Within DFT (r2SCAN), a Zn atom (neighbours O at 1.90, 1.91, 1.99 and 2.22 Å; nearest metal Zn at 2.68 Å; 2.7 Å from the defect) at an O vacancy (charge +2; the missing O was bonded to 2 Ga and 1 Zn; nearest metals Ga at 2.1 Å, Ga at 2.7 Å, Zn at 2.7 Å, Ga at 3.4 Å and Zn at 3.9 Å) in melt-quenched amorphous InGaZnO₄ (quench rate 270 K/ps) (remark: such values missed their lab check; a learned potential made the glass) is found to have a ⁶⁷Zn quadrupolar coupling constant C_Q of 37.9 MHz and a quadrupole asymmetry parameter η of 0.83.